First-principles data

With RPBE ΔSCF on r2SCAN+rVV10 geometries, we obtain for a Cl atom (bonded to Si, and to W of the surface; one of 4 alike) of intact adsorbed Si2Cl6 on pristine W(110) (coverage 0.88 per nm²) (remark: not checked against measurements; at best metastable, as a reacted form is lower) a core-level Cl 2p3/2 binding-energy shift (relative to Cl bonded to Si in gaseous Si2Cl6, after adding the adsorbate-free surface's work function) of -1.23 eV.

With harmonic transition-state theory on r2SCAN+rVV10//rev-vdW-DF2, we obtain for the reaction SiH3N(CH3)2* → N(CH3)2* + SiH3* on Si-terminated PtSi(011) (axes b < a < c) precovered with 3.8 N(CH3)2 per nm² (1.58 nm² cell) (remark: the same calculation in rev-vdW-DF2 missed its lab check on clean surfaces' barriers; any barrier to entering the layer is left out; may be too fast, as any rise to the separated fragments isn't counted) a log10 of the reaction probability per collision from the gas (300 °C, if the layer doesn't block it) of -4.4.

With one-shot HSE06 on r2SCAN+rVV10 orbitals and geometries, we obtain for a free-standing (-111) slab of monoclinic (P21/c) ZrO₂ with 6 cation layers (with 2 H2O taken up on each face, doped with 1 Al for Zr and 1 interstitial H per 44 Å² cell, dopants in the outermost cation layer) (remark: not checked against measurements; sensitive to the arrangement of H; the k-mesh can miss a band edge) an ionisation energy (face near the dopants) of 6.89 eV, an ionisation energy (far face) of 7.33 eV, an electron affinity (face near the dopants) of 1.49 eV, an electron affinity (far face) of 1.94 eV and a calculated band gap (counting any surface states) of 5.39 eV.

Calculations on GaN (wurtzite), Cr content 8.33% of cation sites (stress-free, one quasi-random Ga44Cr4N48 cell) with r2SCAN+rVV10 yield a mean Bader charge of Ga of 1.66 e, a mean Bader charge of Cr of 1.59 e and a mean Bader charge of N of -1.66 e.

Calculations on the vacancy–silicon complex (V_Hf–Si_Hf) in HfZrO₄ in #7 (polar orthorhombic phase, Hf and Zr in alternate (001) planes, charge -4, C1 symmetry, atom: the defect's Si, with 4 O and 1 Zr as neighbours) with r²SCAN yield an on-site force constant (stiffest axis, with all other atoms held) of 59.4 eV/Å², an on-site force constant (middle axis, with all other atoms held) of 37.6 eV/Å² and an on-site force constant (softest axis, with all other atoms held) of 25.2 eV/Å².

Calculations on the band of the O-H stretch of weakly hydrogen-bonded OH bonded to Ga and In (one mode per cell) at the reacting site after the step O-SiH2(NEt2)* + H2O → O-SiH2(OH)* + HNEt2 (earlier: SiH2(NEt2)2 binds at O-H and loses NEt2 as HNEt2) on amorphous InGaZnO₄ slab bearing 6.9 OH per square nanometer of surface (1.2 nm² cell) with GGA-PBEsol (remark: such values missed their lab check in r2SCAN+rVV10; one small patch, and a learned potential made the glass; the product may have lower forms) yield a harmonic wavenumber of 3553 cm-1.

With r²SCAN, we obtain for S at the Au Σ11 (113) symmetric tilt GB with [1-10] tilt axis (fcc) (substituting on the most open Au site, one solute atom per 0.71 nm²) (remark: this method missed its lab check) a segregation energy from a substitutional site in bulk Au (negative if bound) of -0.14 eV.

With ωB97X-D3(BJ), we obtain for the gas-phase formation of SiF₂(CH₃)₂ and CH₄ from SiF(CH₃)₃ and HF by protonolysis a reaction entropy at 298 K and 1 bar of -1.2 J/(mol K) and a zero-point contribution to the reaction enthalpy of 4.5 kJ/mol.

Calculations on a Ga atom (with a share of the trapped electrons; neighbours O at 1.83, 1.83 and 1.96 Å; nearest metal In at 2.63 Å; 1.67 Å from the defect) at an O vacancy with one H 3.9 Å away (charge -1; as H on metal; the missing O was bonded to 1 In and 2 Ga; the metals nearest to the vacant site are In at 1.4 Å, Ga at 1.7 Å, Zn at 2.2 Å, Ga at 2.8 Å and Zn at 3.6 Å) in amorphous In-Ga-Zn oxide (In:Ga:Zn = 1:2:1) with r²SCAN (remark: such values missed their lab check; a learned potential made the glass; metals trap two of the electrons, and in HSE06 such forms are almost never as stable as charge +1) yield a quadrupole coupling C_Q of ⁷¹Ga of 20.7 MHz and a field-gradient asymmetry η of 0.54.

Calculations on the nitrogen–gallium complex (N_As–Ga_As) in zinc-blende GaAs (charge +1, spin 1/2, about C1 symmetry, nucleus: Ga with 1 N at 2.03 Å, 1 Ga at 2.46 Å and 2 As at 2.54 to 2.58 Å, 2.46 Å from the atom with the most spin) with r2SCAN on HSE06 geometries (remark: rough, as it's sensitive to the k-mesh; the isotropic part lacks core polarization; in a test radical the isotropic part was over 25% off the all-electron value) yield an isotropic ⁶⁹Ga hyperfine coupling a of 53.5 MHz and an axial ⁶⁹Ga hyperfine coupling b (A∥ = a + 2b) of 14.4 MHz.

With r2SCAN + T-matrix, we obtain for fluorine on the nitrogen site (F_N) in cubic BN in #216 (charge +1, 1 unpaired electron) (remark: not checked against measurements; the defect's scattering is probably a little low; a charged defect's resonance can depend on the cell's size; leaves out scattering by the defect's spin or reorientation; rough, as an atom is too loosely held to be harmonic) a lowest resonant phonon-scattering frequency (sharp or broad, from the scattering phase shifts) of 2.4 THz.

With HSE06, we obtain for Hf on Al's site next to Zn on Al's site in α-Al2O3 in R-3c (in its lowest form at each charge) (remark: the supercell may bias an open shell's anisotropy; its two charges lie on unlike sites or axes; not checked against measurements) a transition level above the valence band top at a hydrostatic volume change of -1.5% (0/-1) of 7.381 eV, a transition level above the valence band top at a hydrostatic volume change of +1.5% (0/-1) of 7.293 eV, a transition level above the valence band top at -2% biaxial strain in the (001) plane (0/-1) of 7.299 eV, a transition level above the valence band top at +2% biaxial strain in the (001) plane (0/-1) of 7.091 eV, a transition level above the valence band top at -1% strain under uniaxial stress along [100] in the most favourable orientation (0/-1) of 7.309 eV and a transition level above the valence band top at +1% strain under uniaxial stress along [100] in the most favourable orientation (0/-1) of 7.266 eV.

With RPBE//rev-vdW-DF2, we obtain for MoH2Cp2 adsorbed on Mo(321) precovered with 10.8 H per nm² (1.67 nm² cell) (remark: the same calculation in rev-vdW-DF2 missed its lab check on clean surfaces; an adsorbate's ring lies on the surface, and has nearly left its metal) an adsorption energy (negative if bound) of -0.33 eV.

With r²SCAN, we obtain for an isolated 0.39 nm thick (010) slab of orthorhombic Cu₃Al in #59 (with the a axis shorter than b, 3 atomic layers, both faces Al/Cu-terminated) a relaxed interlayer spacing (layers 1 and 2 from the top) of 1.233 Å and a relaxed interlayer spacing (layers 2 and 3 from the top) of 1.233 Å.

With HSE06//r2SCAN+rVV10, we obtain for AlN(0001), with three F for every four top Al atoms, after replacing 1.0 N per nm² by 3 F each (1.00 nm² cell) (remark: a rebuilt layer, which a real surface needn't reach; the polar slab has an unscreened field) a highest occupied level of the slab's upper half (relative to vacuum) of -9.49 eV and a lowest unoccupied level of the slab's upper half (relative to vacuum) of -3.77 eV.

With harmonic transition-state theory on rev-vdW-DF2, we obtain for the reaction SiH2F* → SiHF* + H* on Ir(100) (remark: this method missed its lab check on barriers; no saddle, as the path falls straight to the products; a reactant or product has no intact minimum) a log10 of the backward rate constant in s⁻¹ (300 °C, per site at unit coverages) of 0.5.